DFT results

Calculations on Sr$_2$Pb$_2$Al$_2$O$_7$ [P$\bar{3}$m1] with HSE06 yield an E$_f$ of -2.43 eV per atom.
Calculations on Li$_3$LuI$_6$ [C2/m] with r²SCAN+rVV10 yield an E$_f$ of -1.42 eV per atom.
As measured, Ca3(PO4)2 (whitlockite, R3c) has a formation enthalpy of -986.2 kcal/mol, or -3.29 eV/atom (298 K). With r²SCAN, we obtain for tuite (Ca$_3$(PO$_4$)$_2$) an E$_f$ of -3.12 eV per atom.
With r²SCAN, we obtain for Sc$_2$TcSi [Fm$\bar{3}$m] an E$_f$ of -0.50 eV per atom.
With r²SCAN, we obtain for CsSb(BO$_3$)$_2$ [R$\bar{3}$c] an E$_f$ of -2.20 eV per atom.
Calculations on RbTlWO$_4$ [C2/m] with r²SCAN yield an E$_f$ of -2.06 eV per atom.
Calculations on GaAlF$_6$ [Imma] with r²SCAN yield an E$_f$ of -3.37 eV per atom.
Calculations on CaOsCdH$_6$ [F$\bar{4}$3m] with r²SCAN+D3 yield an E$_f$ of -0.39 eV per atom.
With r²SCAN+rVV10, we obtain for Rb$_2$LiAlCl$_6$ [Fm$\bar{3}$m] an E$_f$ of -2.15 eV per atom.
Calculations on LiScPt$_2$ [Fm$\bar{3}$m] with r²SCAN yield an E$_f$ of -1.02 eV per atom.
With r²SCAN, we obtain for AcAg [Pm-3m] an E$_f$ of -0.27 eV per atom.
Calculations on Na$_2$PdH$_5$ [P4/mmm] with PBEsol yield an E$_f$ of -0.26 eV per atom.
With r²SCAN, we obtain for Na2HgGeO4 [I-4] an E$_f$ of -1.52 eV per atom.
Calculations on GdOsH6 [P2/c] with r²SCAN yield an E$_f$ of -0.24 eV per atom.
With optB86b-vdW, we obtain for pilsenite (Bi$_4$Te$_3$) an E$_f$ of -0.18 eV per atom.
With r²SCAN+rVV10, we obtain for NaTlRe2O8 [R-3] an E$_f$ of -1.78 eV per atom.
With r²SCAN+rVV10, we obtain for Al3AsSe3 [Amm2] an E$_f$ of -0.88 eV per atom.
With r²SCAN+rVV10, we obtain for Ba$_2$Bi$_2$Te [Immm] an E$_f$ of -1.09 eV per atom.
Calculations on HgCdS2 [Ibam] with r²SCAN+rVV10 yield an E$_f$ of -0.47 eV per atom.
Calculations on IrAsS [Pmn2$_1$] with r²SCAN yield an E$_f$ of -0.67 eV per atom.
With r²SCAN, we obtain for CaGa [Cmcm] an E$_f$ of -0.54 eV per atom.
In experiments on NaClO3 (cubic, P213), the formation enthalpy is -0.7583 eV/atom. Calculations on NaClO3 [R3m] with r²SCAN yield an E$_f$ of -0.68 eV per atom.
Calculations on K$_2$ZnBr$_4$ [P2$_1$] with r²SCAN+rVV10 yield an E$_f$ of -1.60 eV per atom.
Calculations on CsRu$_2$As$_2$ [I4/mmm] with r²SCAN yield an E$_f$ of -0.49 eV per atom.
With r²SCAN, we obtain for LiTlSe [Pnma] an E$_f$ of -0.89 eV per atom.
Experiment gives InSe (R3m) a formation enthalpy of -118 kJ/mol (rhombohedral, 298 K). Calculations on InSe [R3m] with HSE06+D3 yield an E$_f$ of -0.60 eV per atom.
Calculations on SrPmAlO$_4$ [I4mm] with r²SCAN yield an E$_f$ of -3.45 eV per atom.
Calculations on AgTe2 [Pnnm] with r²SCAN yield an E$_f$ of -0.04 eV per atom.
Calculations on MnPdSi [P$\bar{6}$2m] with r²SCAN yield an E$_f$ of -0.53 eV per atom.
With r²SCAN+rVV10, we obtain for Cs$_3$Rb$_2$ThP$_3$ [C2/m] an E$_f$ of -0.67 eV per atom.
With r²SCAN, we obtain for PbTiTeO6 [P312] an E$_f$ of -1.93 eV per atom.
With r²SCAN+rVV10, we obtain for TaNb5Te4 [Cmmm] an E$_f$ of -0.41 eV per atom.